Si(110) slab with one H adsorbed on each Si atom of the top layer, 1.25 nm² cell; r2SCAN+rVV10; highest occupied level of the slab relative to vacuum -5.30 eV; conduction band minimum of the slab relative to vacuum -3.23 eV
α-quartz SiO2(0001) surface bearing 9.7 geminal silanols per nm², with 6.3 OH per nm² then replaced by F, 1.44 nm² cell; HSE06//r2SCAN+rVV10; valence band maximum of the slab relative to vacuum -9.80 eV; conduction band minimum of the slab relative to vacuum -2.10 eV